| formula | space group | functional | result |
|---|---|---|---|
| Y₄Mg | No. 139 | r2SCAN | mean Bader charge (Mg) -0.95 e |
| CaNiZn | Pnma | r2SCAN | mean Bader charge (Ca) 1.32 e; mean Bader charge (Ni) -0.88 e; mean Bader charge (Zn) -0.43 e |
| Sc₄Ge₃ | No. 220 | r2SCAN | mean Bader charge (Sc) 1.51 e; mean Bader charge (Ge) -2.02 e |
| YIrH₃ | No. 63 | r2SCAN | mean Bader charge (Y) 1.93 e; mean Bader charge (Ir) -0.77 e; mean Bader charge (H) -0.39 e |
| InSe₂ | No. 12 | r²SCAN+rVV10 | mean Bader charge (In) 1.18 e; mean Bader charge (Se) -0.59 e |
| ScPd₃ | No. 194 | r2SCAN | mean Bader charge (Sc) 1.67 e; mean Bader charge (Pd) -0.56 e |
| La₂CP | No. 1 | r2SCAN | mean Bader charge (La) 1.48 e; mean Bader charge (C) -1.19 e; mean Bader charge (P) -1.77 e |
| LiEuLuSe3 | C2/m | r2SCAN | mean Bader charge (Li) 0.89 e; mean Bader charge (Eu) 1.48 e; mean Bader charge (Lu) 1.91 e; mean Bader charge (Se) -1.43 e |
| C₃₀H₃₂Cl₂Cu₂N₆O₂S₂ | No. 12 | r²SCAN+rVV10 | mean Bader charge (Cl) -0.72 e |
| BaIn₂ | No. 74 | r2SCAN | mean Bader charge (Ba) 1.17 e; mean Bader charge (In) -0.59 e |
| Rb₂GaNp₃O₁₂ | No. 12 | r²SCAN+U | mean Bader charge (Rb) 0.92 e; mean Bader charge (Ga) 2.07 e; mean Bader charge (Np) 2.91 e; mean Bader charge (O) -1.05 e |
| La₂Pd₆SnB | No. 166 | r2SCAN | mean Bader charge (La) 1.62 e; mean Bader charge (Pd) -0.57 e; mean Bader charge (Sn) -0.01 e; mean Bader charge (B) 0.19 e |
| Sc2PtAuGe2 | P3m1 | r2SCAN | mean Bader charge (Sc) 1.64 e; mean Bader charge (Pt) -1.54 e; mean Bader charge (Au) -1.24 e; mean Bader charge (Ge) -0.25 e |
| RbNaTcBr₆ | No. 163 | r²SCAN+rVV10 | mean Bader charge (Rb) 0.86 e; mean Bader charge (Na) 0.87 e; mean Bader charge (Tc) 1.46 e; mean Bader charge (Br) -0.53 e |
| Ca₂CuZn₃ | No. 69 | r2SCAN | mean Bader charge (Ca) 1.38 e; mean Bader charge (Cu) -0.81 e; mean Bader charge (Zn) -0.65 e |
| Sc3GeTe2 | C2/c | r2SCAN | mean Bader charge (Sc) 1.58 e; mean Bader charge (Ge) -1.99 e; mean Bader charge (Te) -1.37 e |